First-principles data

Calculations on Zn₂LaSrSi₂ (P3̄m1, trigonal) with r²SCAN yield a lattice constant a of 4.235 Å, a lattice constant c of 8.957 Å, a density of 4.936 g/cm³, a mean distance to the nearest neighbour of 2.731 Å, a shortest distance from Zn to its first shell of neighbours of 2.445 Å and a longest distance from Zn to its first shell of neighbours of 2.445 Å.
With BLYP, we obtain for AlHg₂La (Fm3̄m, cubic) a volume of 27.1 Å³/atom.